DFT results

1. In-Ga-O in the amorphous phase (In:Ga at. ratio 3:1), O atom (bonded to 3 In and 1 Ga; 3.97 Å from the defect) at interstitial H (charge +1; as a hydroxyl; nearest metals In at 2.5 Å, In at 2.7 Å, In at 2.7 Å, In at 2.9 Å and In at 3.0 Å): HSE06 on r2SCAN geometries (remark: such values missed their lab check; a learned potential made the glass; includes a lasting rearrangement of the glass) quadrupole coupling C_Q of ¹⁷O 2.33 MHz
2. single Cu impurity atom in glassy SiOₓ with x = 1.5, q = 0 e, averaged over the simulation cells: r2SCAN (remark: the glass is a bond-switching model) net spin moment (at the start of migration) 1 μB, distance from Cu to its nearest atom (at the start of migration) 2.10 Å, strain energy of the glass (at the start of migration) 0.89 eV
3. Cu_2 on clean rutile TiO2(110), most stable structure located, not reacted with the substrate: r2SCAN+rVV10 (remark: this method missed its lab check; depends on the slab's thickness) binding energy per atom against isolated adatoms (positive if bound) 0.46 eV, energy to detach one atom as an isolated adatom 0.92 eV, energy per atom relative to the bulk metal 1.57 eV, binding energy per atom against free atoms (positive if bound) 2.56 eV
4. a-SiO2 with 4.1 OH/nm², etch step (*O)SiF3 + HF(g) → *OH + SiF4(g) (HF breaking the last Si-O back bond; once the site has reacted with 2 HF), initial bond lengths at one Si site: Si–F 1.56, 1.57, 1.57 Å, Si–O 1.60 Å, cell area 1.45 nm²: ωB97M-V//r2SCAN+rVV10 with a CCSD(T) cluster correction (remark: r2SCAN+rVV10 missed its lab check on barriers; a lower path may exist; one patch of a glass that a learned potential made; one site of one small amorphous model; the surface is metastable, as it has a lower form) activation barrier (from the adsorbed state) 1.40 eV, transition-state energy (relative to the separated reactants) 0.97 eV, reverse barrier (from the adsorbed products) 1.27 eV
5. the gas-phase dissociation GaH2Me⁺ → GaH2⁺ + CH3: ωB97M-V//ωB97X-D3(BJ) (remark: not checked against measurements) dissociation energy at 0 K 0.86 eV
6. (110) surface of tungsten carrying 3.5 Cl per nm² on the terrace, etch step *WOCl3 + *Cl → WOCl4(g) (the W is an adatom, and takes Cl from the terrace), in-plane supercell area: 1.13 nm2: RPBE//r2SCAN+rVV10 (remark: not checked against measurements; the initial surface has a lower form) reaction energy (to the separated products) 2.98 eV
7. In-Ga-O in the amorphous phase (In:Ga at. ratio 1:1), O atom (bonded to 2 In and 1 Ga at 1.81 to 2.17 Å), sample 2, generated by quenching, no defect introduced: r2SCAN with semicore states (remark: such values missed their lab check; a learned potential made the glass) quadrupole coupling C_Q of ¹⁷O 3.95 MHz
8. isolated neutral Cr–Tl atom pair, lowest-lying state found, unrestricted orbitals: scalar-relativistic r2SCAN expectation value of S² (0.3 Å apart) 0.75, expectation value of S² (0.35 Å apart) 0.75, expectation value of S² (0.4 Å apart) 0.76, expectation value of S² (0.45 Å apart) 0.76, expectation value of S² (0.5 Å apart) 0.76, expectation value of S² (0.6 Å apart) 0.76
9. amorphous In-Zn oxide (In:Zn = 1:1), O atom (bonded to 3 In and 1 Zn; 2.79 Å from the defect) at an O vacancy holding one H (charge +1; as H on metal; the missing O was bonded to 3 In and 1 Zn; nearest metals Zn at 1.9 Å, In at 2.2 Å, In at 2.6 Å, In at 2.7 Å and Zn at 2.7 Å): r2SCAN (remark: such values missed their lab check; a learned potential made the glass) quadrupole coupling C_Q of ¹⁷O 2.95 MHz, field-gradient asymmetry η 0.71
10. amorphous InGaZnO_x (In/Ga/Zn molar ratio 10/1/1), O atom (bonded to 4 In; 3.51 Å from the defect) at interstitial H (charge -1; as H on metal; nearest metals In at 1.9 Å, In at 2.2 Å, In at 2.5 Å, In at 3.4 Å and In at 3.6 Å): r2SCAN (remark: not checked against measurements; a learned potential made the glass; usually not the lowest form at this charge; includes a lasting rearrangement of the glass; without the cell's charged background, about 0.2 eV higher per unit of positive charge; with the core hole its sign may differ) initial-state O 1s binding-energy shift (relative to its element's mean in the defect-free film) 0.27 eV, initial-state O 1s binding-energy shift (relative to the same atom without the defect) 0.12 eV
11. o-hafnium(IV) oxide (Pca2_1, orthorhombic), nitrogen at the oxygen position next to a missing oxygen atom, most stable configuration on the diffusion path: r2SCAN (remark: a rival form or path lies close; not checked against measurements) lowest principal value of the elastic dipole (positive if it expands the crystal) (charge +1, Fermi level at the valence band top) -4.9 eV, middle principal value of the elastic dipole (positive if it expands the crystal) (charge +1, Fermi level at the valence band top) 3.2 eV, highest principal value of the elastic dipole (positive if it expands the crystal) (charge +1, Fermi level at the valence band top) 7.3 eV
12. the reaction CH3NHCCH2* → CH2CNHCH2* + H* on Ni(111): r2SCAN+rVV10//rev-vdW-DF2 (remark: the same calculation in rev-vdW-DF2 missed its lab check) activation barrier from the adsorbed reactant 0.86 eV
13. interstitial H near the interface of SiO2 on Si(001) (model 3), 8.3 Å into the Si from interface 1, bonded to 2 Si at charge +1, bonded to 1 Si at charge -1: HSE06 (remark: one site in one model; a metastable level; this method missed its lab check) vertical level above valence band of Si (charge 0 to +1) 0.79 eV, relaxation energy after the vertical transition (charge 0 to +1) 0.07 eV, mass-weighted displacement ΔQ between the charge states (+1/0) 1.0 amu^½ Å
14. gas-phase reaction Ge(hmds)2 → Ge(hmds) + hmds, hmds: bis(trimethylsilyl)amido: a collision-limit estimate on r2SCAN-D4//PBE0-D3(BJ) (remark: not checked against measurements) log10 of an upper bound on the high-pressure rate constant in s⁻¹ (200 °C) -13.0, log10 of an upper bound on the high-pressure rate constant in s⁻¹ (300 °C) -6.8, log10 of an upper bound on the high-pressure rate constant in s⁻¹ (400 °C) -2.4
15. isolated neutral As–Rh atom pair, lowest electronic state found, relative to the separated-atom limit: scalar-relativistic Hartree-Fock (remark: not checked against measurements) interaction energy (0.7 Å apart) 688.3 eV, interaction energy (0.8 Å apart) 424.6 eV, interaction energy (0.9 Å apart) 268.4 eV, interaction energy (1 Å apart) 170.6 eV, interaction energy (1.1 Å apart) 107.1 eV, interaction energy (1.2 Å apart) 66.92 eV
16. the reaction N2H4* → 2 NH2* on Mo(110) precovered with 2.3 (Cp) per nm², 1.75 nm² cell: harmonic transition-state theory on rev-vdW-DF2 (remark: this method missed its lab check on clean surfaces' barriers) log10 of the forward rate constant in s⁻¹ (200 °C) 11.8, log10 of the forward rate constant in s⁻¹ (300 °C) 12.1, log10 of the forward rate constant in s⁻¹ (400 °C) 12.3, log10 of the backward rate constant in s⁻¹ (300 °C, per site at unit coverages) -13.1
17. zinc-blende CdTe (F-43m), Au on Cd's site, with the pure elements as reservoirs: rev-vdW-DF2 with HSE06 band edges (remark: not checked against measurements) formation energy with Fermi level in mid gap 1.39 eV, most stable charge with Fermi level in mid gap -1 e
18. amorphous InGaZnO4 (cooled at 270 K/ps), O atom (bonded to 1 Ga and 3 Zn at 1.90 to 2.16 Å), defect-free, quenched sample 1: r2SCAN with semicore states (remark: such values missed their lab check; a learned potential made the glass) quadrupole coupling C_Q of ¹⁷O -4.43 MHz
19. cubic zinc telluride, interstitial tantalum: DD-RSH-CAM (remark: a lower state may be missing; this method missed its lab check) highest stable charge 2 e, lowest stable charge -1 e
20. reaction Mo(cyclo[CCHCHCHCHCH])* → Mo* + cyclo[CCHCHCHCHCH]* on Si-terminated hexagonal MoSi2(10-11): r2SCAN+rVV10//rev-vdW-DF2 (remark: this method puts whole depositions too far uphill) reaction energy (each species adsorbed separately) 1.69 eV
21. interstitial H defect in the near-interface region of an Al2O3/4H-SiC(0001) stack, 5.2 Å into the 4H-SiC from interface 1, the Si face, (0001), of 4H-SiC against Al2O3, bonded to 1 C + 1 Si at charge +1, bonded to 4 Si at charge -1: r2SCAN (remark: one site in one model; the same calculation in HSE06 missed its lab check) transition level above valence band of 4H-SiC (+1/-1) 1.38 eV
22. polar Pca2₁ Hf0.5Zr0.5O2 containing La on 6.25% of cation sites together with compensating O-site vacancies on 1.56% of O sites, ε = +1% (biaxial), (111) film, Hf15Zr15La2O63 SQS supercell, uniform P reversal, spacer and polar layers trading places: PBEsol (remark: not checked against measurements) switching barrier 39.7 meV per formula unit, energy of the reversed state relative to the start, with the dopants left in place 21.4 meV per formula unit, spontaneous polarization (half the charge switched along c) 43.4 μC/cm²
23. SiH3(NiPr2)/α-Al2O3(0001) adsorption system, bare surface, coverage 0.73 per nm², reacted: split into SiC6H16N (on Al and O) and H (on Al), 1 Si-H bond opened: RPBE-D3//r2SCAN+rVV10 (remark: not checked against measurements; other products may be lower) reactive adsorption energy from the gas (negative if exothermic) -2.04 eV
24. CH3CH(CH3)O adsorbed on N/Ti-terminated TiN(100), periodic surface cell of 1.07 square nanometres: rev-vdW-DF2 work function (5.6 per nm²) 3.19 eV, mean Bader charge per adsorbate (5.6 per nm²) -0.54 e, work function (6.5 per nm²) 3.19 eV, mean Bader charge per adsorbate (6.5 per nm²) -0.53 e